First-principles data

1. Ta2Ni3Ge (P63/mmc): r2SCAN maximum local magnetic moment 0.59 μ_B, spontaneous magnetization 0.44 T, magnitude of the spin polarisation P at the Fermi energy 3 %, energetic preference for ferromagnetism over the lowest-lying alternative ordering 32 meV per magnetic atom
2. monoclinic Na₃ScF₆: r2SCAN E_form -3.52 eV per atom
3. In5P3Te3 (Pmm2): r2SCAN+rVV10 mass density 5.31 g/cm3, energy relative to competing phases 16 meV per atom, cohesive energy 3.22 eV per atom, density of states at the Fermi level 0.00 per eV per atom
4. K2CdSiS4 (I-42m): a learned potential, harmonic, on a structure that the potential relaxed and DFT didn't frequency of the softest zone-centre optic mode with a machine-learning interatomic potential (negative when imaginary) 80 cm-1, highest Γ-point phonon frequency without LO-TO splitting (machine-learning potential) 510 cm-1, minimum phonon frequency over cell-doubling q-points with a machine-learned interatomic potential (negative values denote imaginary frequencies) 34 cm-1, largest imaginary phonon frequency from a machine-learning potential (given as negative, 0 if none) 0 cm-1, phonon ω_max (MLIP) 556 cm-1, first moment of the normalised phonon DOS from a machine-learned potential 213 cm-1
5. LiLuSiSe₄ (Pmn2₁, No. 31): r2SCAN+rVV10 total magnetic moment per atom 0.00 μB per atom
6. CaNiSb (Pnma): PBE mass density 5.82 g/cm3, energy relative to competing phases -36 meV per atom, cohesive energy 3.79 eV per atom, density of states at the Fermi level 0.58 per eV per atom
7. K₃MoS₃ (P6̄2m, No. 189): r2SCAN+rVV10 maximum local magnetic moment 1.74 μ_B, spontaneous magnetization 0.00 T, energetic preference for ferromagnetism over the lowest-lying alternative ordering -87.6 meV per magnetic atom
8. Y₃CHSe₂ (R3m, No. 160): r2SCAN mass density 5.54 g/cm3, energy relative to competing phases 10 meV per atom, cohesive energy 5.42 eV per atom